Computed values

Ce3MnC3 (Cmcm), (001) surface / r2SCAN / specific surface energy: 1.07 J/m²
HfTaZnGa4Si (Pmm2), (001) slab / r2SCAN / specific surface energy: 1.40 J/m²
Nd2Cu3Zn3Ge3 (P-62m), (11-20) slab / r2SCAN / specific surface energy: 1.22 J/m²
CsZr2Ti3NbO13 (P2_1/m), (100) slab / r2SCAN / specific surface energy: 0.19 J/m²
BiMgGaS4 (P4/nnc), (100) slab / r2SCAN+rVV10 / specific surface energy: 0.36 J/m²
GeV2O4 (Fd-3m), (100) slab / r2SCAN+U / specific surface energy: 1.05 J/m²
Zn4In2As3I5 (Pmm2), (010) slab / r2SCAN+rVV10 / specific surface energy: 0.27 J/m²
B19 WIr, (011) slab / r2SCAN / specific surface energy: 3.08 J/m²
SnGe3O8 (Immm), (121) slab / r2SCAN / specific surface energy: 1.27 J/m²
Ag2HgSiTeS3 (Cm), (110) surface / r2SCAN+rVV10 / specific surface energy: 0.43 J/m²
NaGeTe2 (P2/m), (001) slab / r2SCAN / specific surface energy: 0.21 J/m²
TiPdPb (Fmm2), (113) slab / r2SCAN (remark: may be polar) / specific surface energy: 1.35 J/m²
W2Se3S (P3m1), (0001) slab / r2SCAN+rVV10 / specific surface energy: 0.20 J/m²
Zr5Al3C (P6_3/mcm), (21-32) slab / r2SCAN / specific surface energy: 1.94 J/m²
Pb4HfSn2TeO13 (P2_1), (011) slab / r2SCAN / specific surface energy: 0.89 J/m²
WCrSi4 (P6_422), (10-12) slab, no spin / r2SCAN / specific surface energy: 2.10 J/m²